First-principles data

Compound, Case, Theory, Remark, Result
oxidation of the Si–Ge bond in SiGe (modeled as a Si(GeH₃)₂(OH)-GeH₃ cluster) by H₂O₂ together with F⁻ in aqueous solution, "3 additional explicit water molecules, 1 M preassociated etchant, stepwise oxidation", ωB97M-V/SMD//B3LYP-D4, this method missed its lab check, "free energy of the pre-reaction complex with respect to the isolated reactants at 25 °C 5.1 kJ mol⁻¹; ΔG‡(TS1) vs. separated reactants (Si–O formation + H transfer, 25 °C) 59.4 kJ mol⁻¹; Gibbs free energy of the intermediate (adduct) relative to the separated reactants at 25 °C 51.6 kJ mol⁻¹; Gibbs free energy change from the free reactants to the second transition state (Ge–O bond forms as the Si–Ge and O–O bonds break and hydrogen is transferred) at 25 °C 79.2 kJ mol⁻¹; Gibbs free energy of the product complex relative to the separated reactants at 25 °C -432.9 kJ mol⁻¹"
OH⁻-mediated Ge–O bond scission in the GeO₂ model cluster Ge(OH)₃-OGe(OH)₃ in water, "associative pathway, 6 additional explicit waters, etchant concentration 1 mol/L", PBE0-D3(BJ)/SMD//B3LYP-D4, this method missed its lab check, "free energy of the pre-reaction complex with respect to the isolated reactants at 25 °C -27.1 kJ mol⁻¹; ΔG‡(TS1) vs. separated reactants (Ge–O formation + H transfer, 25 °C) -15.6 kJ mol⁻¹; Gibbs free energy of the intermediate (adduct) relative to the separated reactants at 25 °C -26.0 kJ mol⁻¹; Gibbs energy of the Ge–O cleavage transition state (TS2) at 25 °C measured from the reactants at infinite separation -9.6 kJ mol⁻¹; Gibbs free energy of the product complex relative to the separated reactants at 25 °C -29.6 kJ mol⁻¹"
hydrolytic cleavage of the indium–phosphorus bond of the InP model compound In(OH)₂(H₂O)-PH₂ by H₃O⁺ in aqueous acid, "1 further explicit water, etchant at 1 mol/L, hydrolysis", ωB97M-V/C-PCM//B3LYP-D4, "this method missed its lab check; includes the metal's uptake of water; the metal may hold too few waters; with so few waters the separated reactants lie too high, so the etchant seems too reactive", "free energy of the pre-reaction complex with respect to the isolated reactants at 25 °C -81.8 kJ mol⁻¹; TS1 free energy relative to the separate reactants at 25 °C (2 H transfers) 35.2 kJ mol⁻¹; Gibbs free energy of the intermediate (bond intact, no new ligand other than water on the metal) relative to the separated reactants at 25 °C -43.2 kJ mol⁻¹; Gibbs energy of the In–P cleavage transition state (TS2) at 25 °C measured from the reactants at infinite separation -15.9 kJ mol⁻¹; Gibbs free energy of the product complex relative to the separated reactants at 25 °C -14.5 kJ mol⁻¹"
"Si–O scission of SiF-O by H₃PO₄ in water, at a corner of a Si₆O₉ prism on the edge connecting its two triangles, the other corners carrying H, as a cluster model for SiO₂", "associative pathway, 3 additional explicit waters, etchant concentration 1 mol/L", ωB97M-V/SMD//B3LYP-D4, this method missed its lab check, "free energy of the pre-reaction complex with respect to the isolated reactants at 25 °C 29.8 kJ mol⁻¹; ΔG of TS1 for Si-O bond formation at 25 °C with respect to the separate reactants 47.1 kJ mol⁻¹; relative free energy ΔG of the adduct IM1 at 25 °C (separated reactants taken as zero) 37.5 kJ mol⁻¹; free energy of the second transition state (Si–O bond formation and hydrogen transfer) with respect to the isolated reactants at 25 °C 49.6 kJ mol⁻¹; second-intermediate free energy referenced to the free reactants (adduct, 25 °C) 44.0 kJ mol⁻¹; Gibbs free energy of the third intermediate (adduct) relative to the separated reactants at 25 °C 63.8 kJ mol⁻¹"